Calculated properties

O on Cl's site in AcCl3 [P63/m] was studied in DD-RSH-CAM, where its (+/2+) CTL above the VBM equals 0.99 eV, its (+/2+) CTL below the CBM equals 6.96 eV, its (0/+) CTL above the VBM equals 2.41 eV, its (0/+) CTL below the CBM equals 5.55 eV, its (-/0) CTL above the VBM equals 3.11 eV and its (-/0) CTL below the CBM equals 4.85 eV.
The C-vacancy pair (CO–VO) in beta-gallium oxide was studied in HSE06 hybrid DFT, where its (0/2+) CTL above the VBM equals 2.79 eV, its (0/2+) CTL below the CBM equals 1.39 eV, its (2-/0) CTL above the VBM equals 3.73 eV and its (2-/0) CTL below the CBM equals 0.45 eV.
A Ba-on-Cs substitution (BaCs) in CsF2H4N [Pnma] was studied in HSE06 hybrid DFT, where its (0/+) CTL above the VBM equals 7.60 eV and its (0/+) CTL below the CBM equals 0.12 eV.
A Cr-on-Ge substitution (CrGe) in Ge4SSe3 [P-1] (Wyckoff position 2i (0.24, 0.62, 0.62)) was studied in r2SCAN+rVV10 with HSE06 band edges, where its (0/+) CTL above the VBM equals 0.24 eV, its (0/+) CTL below the CBM equals 1.21 eV, its (-/0) CTL above the VBM equals 1.14 eV and its (-/0) CTL below the CBM equals 0.31 eV.
Al on the N site (AlN) in Al3NO3 [R-3m] was studied in DD-RSH-CAM, where its (2+/4+) CTL above the VBM equals 4.23 eV, its (2+/4+) CTL below the CBM equals 3.08 eV, its (+/2+) CTL above the VBM equals 5.04 eV, its (+/2+) CTL below the CBM equals 2.27 eV, its (0/+) CTL above the VBM equals 5.35 eV and its (0/+) CTL below the CBM equals 1.96 eV.
A Ga self-interstitial (Ga_i) in hexagonal GaInO3 [P6_3/mmc] was studied in HSE06 hybrid DFT, where its (+/3+) CTL above the VBM equals 2.92 eV and its (+/3+) CTL below the CBM equals 0.36 eV.
Within r2SCAN with HSE06 band edges, a Li-on-Zn substitution (LiZn) in AsPSiZn [Cc] is found to have a (-/0) CTL above the VBM of 0.03 eV and a (-/0) CTL below the CBM of 1.78 eV.
Within HSE06 hybrid DFT, a Br-on-S substitution (BrS) in KS5Ta [P2_1/c] (atomic position 4e: 0.45, 0.08, 0.05) is found to have a (0/+) CTL above the VBM of 1.42 eV, a (0/+) CTL below the CBM of 1.00 eV, a (-/0) CTL above the VBM of 1.53 eV and a (-/0) CTL below the CBM of 0.89 eV.
A Se vacancy (VSe) in Ba2BiInSe5 [Cmc2_1] (crystallographic site 4a located at 0, 0.5, 0.91) was studied in HSE06 hybrid DFT (remark: further charges may be stable), where its (0/2+) CTL above the VBM equals 1.02 eV and its (0/2+) CTL below the CBM equals 0.76 eV.
Within r2SCAN+rVV10 with HSE06 band edges, a Te vacancy (VTe) in AgTe2Y [P-42_1m] is found to have a (0/2+) CTL above the VBM of 0.55 eV and a (0/2+) CTL below the CBM of 0.90 eV.
The vacancy-F pair (V_Si–F_i) in 4H-silicon carbide was studied in HSE06 hybrid DFT (remark: v_Si–F_i(+1) can rearrange into a lower defect; v_Si–F_i can rearrange into a lower defect), where its (0/+) CTL above the VBM equals 0.27 eV and its (0/+) CTL below the CBM equals 2.87 eV.
Within r2SCAN with HSE06 band edges, a Li-on-Ca substitution (LiCa) in calcium orthogermanate (Ca2GeO4) [Pnma] (crystallographic site 4a located at 0, 0, 0) (remark: further charges may be stable) is found to have a (-/0) CTL above the VBM of 1.78 eV and a (-/0) CTL below the CBM of 3.68 eV.